## antiparallel bilayer of Bi2Se3 on InSe in AbbA CbAcB stacking, atomic planes listed from the bottom, A/B/C for anions, layers strained to share one in-plane unit cell
rev-vdW-DF2 results
remark: not checked against measurements; sensitive to the choice of valence shells
energy relative to AbbA BaCbA stacking: -19.00 meV per unit cell
perpendicular distance between facing atomic planes of neighbouring layers: 2.788 angstrom